Simulation summary

- BaMnSn2Br8 (#2): HSE06 sizes of the largest moments within atomic spheres (Mn) 4.54 μB
- Ti2NbSi6 (C222): r2SCAN states at the Fermi level per eV per atom of its element (Ti 3d) 0.63, states at the Fermi level per eV per atom of its element (Nb 4d) 0.45, states at the Fermi level per eV per atom of its element (Si 3p) 0.099
- FrAmSe4 (#125): r2SCAN+rVV10 formation energy -1.20 eV per atom
- ZnMnF6 (#163): r2SCAN+U electron effective mass 2.40 electron masses
- La3RuAl (#2): r2SCAN electrons per atom (filled shells, La 5d) 2.2, band centre from the Fermi level (filled shells, La 5d) -1.68 eV, electrons per atom (filled shells, La 4f) 0.2, band centre from the Fermi level (filled shells, La 4f) -1.46 eV, electrons per atom (filled shells, Ru 4d) 7.4, band centre from the Fermi level (filled shells, Ru 4d) -2.20 eV
- scandium selenite (#176): r2SCAN bulk over shear modulus 1.61, longitudinal sound speed 3.26 km/s, transverse sound speed 1.90 km/s, mean sound speed 2.10 km/s, Debye temperature 249 K, minimum lattice thermal conductivity 0.62 W/(m K)
- KMgFe(PO4)2 (#14): r2SCAN+U quadrupole coupling size (Mg) 5.07 MHz, highest NQR line (Mg) 1.47 MHz, field gradient Vzz (Fe) 4.05 ×10²¹ V/m², field gradient's asymmetry (Fe) 0.45
- ScNiRuP2 (I-4m2): r2SCAN plasma frequency 3.73 eV, rms Fermi velocity 3.62 ×10⁵ m/s, resistivity times mean free path 14.4 ×10⁻¹⁶ Ω m², lowest plasma frequency 2.79 eV, highest plasma frequency 5.12 eV, resistivity times mean free path along best axis 7.91 ×10⁻¹⁶ Ω m²
- CdB5O7F3 (Cmc21): r2SCAN nearest neighbours (B–O) 1.36 Å, nearest neighbours (B–F) 1.42 Å, nearest neighbours (Cd–F) 2.27 Å
- TlAgCuBr3 (P21/m): r2SCAN+rVV10 distance to the next valence band 0.12 eV
- Ni2Au2In (#127): r2SCAN resistivity times mean free path along worst axis 17.3 ×10⁻¹⁶ Ω m²
- CaInIrO6 (#163): r2SCAN volume 13.4 Å³ per atom
- C6H10N3O11P2Tb (#15): r2SCAN+rVV10 electron density of states mass 8.2 m_e, effective density of conduction states at 300 K 5.9e+20 per cm³, distance to the next conduction band 0.00 eV, hole mass 13 m_e, hole density of states mass 12 m_e, effective density of valence states at 300 K 1e+21 per cm³
- Ca3Au9Sn2 (#71): r2SCAN plasma frequency 4.24 eV, rms Fermi velocity 6.67 ×10⁵ m/s, resistivity times mean free path 19.6 ×10⁻¹⁶ Ω m², lowest plasma frequency 3.66 eV, highest plasma frequency 5.04 eV, resistivity times mean free path along best axis 14.9 ×10⁻¹⁶ Ω m²
- MgNi2 (#194): r2SCAN permittivity at 633 nm (ε1) -9.3, permittivity at 633 nm (ε2) 21
- rutile titanium dioxide: r2SCAN mean Bader charge (Ti) 2.38 e, mean Bader charge (O) -1.19 e
- C6H4N2S2 (#19): r2SCAN+rVV10 nearest neighbours (C–H) 1.08 Å, nearest neighbours (C–N) 1.31 Å, nearest neighbours (C–C) 1.37 Å, nearest neighbours (C–S) 1.71 Å
- Ca5Bi3O (I4/mcm): r2SCAN+rVV10 permittivity at 633 nm (ε1) 8.9, permittivity at 633 nm (ε2) 6.0
- V3Te (#223): r2SCAN interband ε2 (3 eV) 18, interband ε2 (5 eV) 7.1
- CuMg2O3 (Immm): r2SCAN+U formation energy -2.24 eV per atom
- FeMoSbO6 (#102), Mössbauer hyperfine parameters of 121Sb: r2SCAN isomer shift against InSb (Sb) 6.73 mm/s, quadrupole coupling (Sb) 4.27 mm/s, field gradient Vzz (Sb) -9.74 ×10²¹ V/m², field gradient's asymmetry (Sb) 0.65
- Na3SrEu2Sb2As (#38): r2SCAN+rVV10 formation energy -1.01 eV per atom
- Ba2In5Ge3 (#115): r2SCAN volume 27.8 Å³ per atom
- Ba3UZr2O9 (#164): r2SCAN+U calculated least direct gap 1.05 eV, calculated band gap with spin-orbit coupling 0.81 eV
- EuTi(PO4)2 (#5): r2SCAN formation energy -2.94 eV per atom
- Zr2O(PO4)2 (Cmce): HSE06 calculated least direct gap 6.16 eV, calculated band gap with spin-orbit coupling 6.02 eV
- MnTiSb2O8 (#65): r2SCAN+U bulk modulus 192 GPa
- CrPd14Ge (#123): r2SCAN states at the Fermi level per eV per atom of its element (Cr 3d) 1.81, states at the Fermi level per eV per atom of its element (Pd 4d) 1.19, states at the Fermi level per eV per atom of its element (Ge 4s) 0.12, states at the Fermi level per eV per atom of its element (Ge 4p) 0.29
- Ba2ZnSnTe5 (Cmc21): r2SCAN+rVV10 electrons per atom (filled shells, Sn 5p) 2.2, electrons per atom (filled shells, Te 5s) 1.9, band centre from the Fermi level (filled shells, Te 5s) -10.63 eV, electrons per atom (filled shells, Te 5p) 4.8, band centre from the Fermi level (filled shells, Te 5p) -2.00 eV
- Na2TbMoO4(PO4) (#73): r2SCAN electron density of states mass 5.5 m_e, effective density of conduction states at 300 K 3.3e+20 per cm³, distance to the next conduction band 0.00 eV, hole mass 12 m_e, hole density of states mass 9.4 m_e, effective density of valence states at 300 K 7.3e+20 per cm³
- Cs2NbBr5Cl (#107): r2SCAN+rVV10 quadrupole coupling size (Nb) 78.1 MHz, highest NQR line (Nb) 13.0 MHz, field gradient Vzz (Cl) 5.65 ×10²¹ V/m², field gradient's asymmetry (Cl) 0.00, quadrupole coupling size (Cl) 11.2 MHz, highest NQR line (Cl) 5.58 MHz
- La6Mg23Se (#225): r2SCAN permittivity at 633 nm (ε1) -14, permittivity at 633 nm (ε2) 19